Calculated properties

formula, system, functional, remark, lower limit of log10 of the uptake-rate ratio Co(0001)/SiO₂ at 250 °C, lower limit of log10 of the uptake-rate ratio Co(0001)/SiO₂ at 350 °C, upper limit of the log10 uptake-rate ratio Co(0001)/SiO₂ at 250 °C, upper limit of the log10 uptake-rate ratio Co(0001)/SiO₂ at 350 °C
bare Co(0001) versus amorphous SiO2 with 4.1 OH per nm², "initial uptake of tricarbonyl(trimethylenemethane)ruthenium after the inhibitor 3-hexyne (100 Pa; a full layer wherever it stays), precursor at 10 Pa", transition-state theory on optB88-vdW//r2SCAN+rVV10 (no better than guessing on published processes), "r2SCAN+rVV10 missed its lab check on sticking probabilities; first steps on ideal surfaces, not a film's selectivity; one patch of a glass that a learned potential made; the limits are for a further step that takes 1 s or no time; the reference surface relaxed to a lower form; the slab has a lower form; this approach missed its lab check on selectivity; uptake on Co(0001) is rough", -19.2, -16.2, -16.9, -12.3